## α-aluminum(III) oxide, interstitial iron atom, spin magnetic moments of 2 and 1 μB in charge states +4 and +3, respectively
HISS results
remark: an unsure charge correction; such values missed their lab check
relaxation energy (charge +4, from the geometry of charge +3): 1.05 eV
Huang Rhys factor (charge +4, from the geometry of charge +3): 13
effective phonon energy (charge +4, along the +4/+3 configuration coordinate): 74 meV
relaxation energy (charge +3, from the geometry of charge +4): 1.09 eV
Huang Rhys factor (charge +3, from the geometry of charge +4): 13
effective phonon energy (charge +3, along the +4/+3 configuration coordinate): 76 meV